Calculated properties

crystal; case; method; remark; ΔE_seg of the lowest-energy segregation site vs. the most stable bulk Ir site (negative = favourable) [eV]
H at the Σ9 (221)[1-10] symmetric tilt grain boundary in fcc Ir; 1.13 solute atoms per nm²; PBEsol; the same calculation in r2SCAN missed its lab check; -0.82